Calculated properties

- monoclinic Tl2Ga2S3Te in Pm: PET-OMat-S (machine-learned potential) (remark: doubtful: it relaxed to a cell whose proportions differ from the given one's by over 8%) bulk modulus 20 GPa
- rocksalt ZnS: DFT (LDA) bulk modulus 110 GPa [measured: bulk modulus = 85 GPa (high-pressure phase, extrapolated to zero pressure, diamond-anvil powder XRD)]
- cubic LiTiCoSn in F-43m: DFT-r2SCAN bulk modulus 135 GPa
- cubic CoAu3 in Pm-3m: EAM (force field) (remark: not the ground state) bulk modulus 180 GPa
- trigonal CsKNaP in P-3m1: SevenNet-l3i5 (machine-learned potential) bulk modulus 17 GPa
- Ta2V in I4/mmm: HSE12 bulk modulus 203 GPa
- tetragonal In4GeS3 in I4/mmm: MACE-MPA-0 (machine-learned potential) bulk modulus 64 GPa
- orthorhombic Hf2WSi2Ge in Cmmm: DFT-PBEsol (remark: doubtful: it relaxed to a cell whose proportions differ from the given one's by over 8%) bulk modulus 155 GPa
- trigonal FeI3 in P-31m: r2SCAN+rVV10 bulk modulus 14 GPa
- cubic Sr2ScCuO6 in Fm-3m: MACE-MPA-0 (machine-learned potential) bulk modulus 126 GPa
- orthorhombic Hf4Ga3Al in Pmm2: DFT-PBEsol bulk modulus 128 GPa
- Co5NiCu in I4mm: EAM (force field) bulk modulus 168 GPa
- CBrN in R3m: DFT (LDA) bulk modulus 18 GPa
- trigonal SrMgAg2Ga2 in P-3m1: PET-OMat-S (machine-learned potential) bulk modulus 47 GPa
- monoclinic GaSbO4 in C2/m: PET-OMat-S (machine-learned potential) bulk modulus 147 GPa
- hexagonal CoNi5 in P-62m: PET-OMat-S (machine-learned potential) bulk modulus 197 GPa